Simulation summary

1. amorphous form of InGaZnO<sub>4</sub>, In atom (with a share of the trapped electrons; neighbours O at 2.06, 2.22, 2.28 and 2.31 Å; nearest metal Ga at 2.62 Å; 1.58 Å from the defect) at an O vacancy (charge 0; the missing O was bonded to 2 In and 2 Ga; nearest metals In at 1.6 Å, Ga at 2.0 Å, Ga at 2.4 Å, In at 2.6 Å and Zn at 2.9 Å): r2SCAN (remark: such values missed their lab check, which had only other elements; a learned potential made the glass) C_Q(¹¹⁵In) -341 MHz, electric-field-gradient (EFG) asymmetry η 0.25
2. N on O's site in amorphous In-Ga-Zn oxide (In:Ga:Zn = 3:1:2), at an O site originally bonded to In at 2.03 Å, In at 2.05 Å, In at 2.08 Å: r2SCAN (remark: a learned potential made the glass; not checked against measurements, and a related check on crystals missed; one site in one model; in a larger cell the conduction band may take its electrons) E(+/-) - E<sub>VBM</sub> 0.40 eV
3. the reaction SiHCl2* → SiHCl* + Cl* on Rh(111): optB88-vdW//rev-vdW-DF2 (remark: the same calculation in rev-vdW-DF2 missed its lab check) activation energy from the adsorbed reactant 0.09 eV
4. gas-phase reaction ZnMe(dmp) → ZnMe + dmp, dmp: 3-dimethylaminopropyl: ωB97M-V//PBE0-D3(BJ) (remark: not checked against measurements) bond-breaking enthalpy at 298 K 325.6 kJ/mol, Δ<sub>r</sub>G (298 K, 1 bar) 270 kJ/mol, Δ<sub>r</sub>G (500 K, 1 bar) 231 kJ/mol, Δ<sub>r</sub>G (700 K, 1 bar) 192 kJ/mol